* monoclinic HfO$_2$, complex of a hydrogen interstitial defect and niobium at the hafnium position (H$_\text{i}$–Nb$_\text{Hf}$), charge -1, spin 1/2, about C1 symmetry, nucleus: O with 3 Hf at 2.14 to 2.19 Å, 1 Nb at 2.25 Å and 1 H at 2.26 Å, 2.25 Å from the atom with the most spin: HSE06 hybrid DFT smallest-magnitude principal value of the ¹⁷O hyperfine tensor -1.78 MHz, ¹⁷O principal hyperfine coupling constant (middle by magnitude) 3.46 MHz, ¹⁷O principal hyperfine coupling constant (largest in magnitude) 5.88 MHz, A$_{iso}$^core(¹⁷O) 0.05 MHz
* monoclinic ZrO$_2$, cobalt at the zirconium position (CoZr), charge +2, spin 5/2, about C1 symmetry, nucleus: O with 1 Co at 1.99 Å and 3 Zr at 2.22 to 2.67 Å, 1.99 Å from the atom with the most spin: HSE06 hybrid DFT (remark: a lower, rearranged state exists; the ground state is unsure) smallest-magnitude principal value of the ¹⁷O hyperfine tensor -2.53 MHz, ¹⁷O principal hyperfine coupling constant (middle by magnitude) -5.36 MHz, ¹⁷O principal hyperfine coupling constant (largest in magnitude) -14.0 MHz, A$_{iso}$^core(¹⁷O) 2.53 MHz
* α-quartz SiO2 in P3221, Ga on Si's site next to S on O's site, charge +2, spin 1/2, about C1 symmetry, nucleus: O with 1 Si at 1.62 Å and 1 Ga at 1.75 Å, 2.78 Å from the atom with the most spin: HSE06 hybrid DFT smallest-magnitude principal value of the ¹⁷O hyperfine tensor -13.0 MHz, ¹⁷O principal hyperfine coupling constant (middle by magnitude) -13.1 MHz, ¹⁷O principal hyperfine coupling constant (largest in magnitude) -32.0 MHz, A$_{iso}$^core(¹⁷O) 4.83 MHz